Calculated properties

Crystal; Space group; System; Theory; Remark; Result; lab value
MnSbS₂Br; C2/m; (010) slab, 7.6 Å film; DFT (PBEsol); -; γ_surf 0.37 J/m^2; -
WCuAl₄; Cmme; (110) slab, 6.7 Å film; DFT (PBEsol); -; "mean nearest-neighbor separation 2.532 Å; vertical distance between the film's topmost and bottommost nuclei 4.931 Å; smallest interatomic separation 2.476 Å"; -
TiVCo2Si2; Pmn21; -; MACE-MPA-0 (machine-learned potential); -; softest optical mode frequency at q = 0 (negative if unstable) 120.3 cm-1; -
Cr₃B₄; Immm; (100) slab, 5.8 Å film; r2SCAN+rVV10; doubtful; workfunction 4.72 eV; Cr3B4 (Immm): work function 3.14 eV (298 K)
Zr3TiN4; P4/mmm; neutral Zr vacancy (site 1 of 2), under +0.75% of biaxial strain in the (001) plane, 32-atom cell, from the pure elements; PET-MAD-S 1.6 (machine-learned potential); -; formation energy 2.80 eV; -
GeYSbTe4; -; neutral Sb-on-Y antisite in a sheet, 28-atom cell; DFT (r2SCAN); -; computed energy gap between occupied and unoccupied states 0.023 eV; -
RbBSe₃; P2₁/c; (010) slab, 12.3 Å film; HSE06@PBE; -; computed energy gap 2.63 eV; -
Ti2TaWCo8; P3m1; -; MACE-MPA-0 (machine-learned potential); -; K_0 202 GPa; -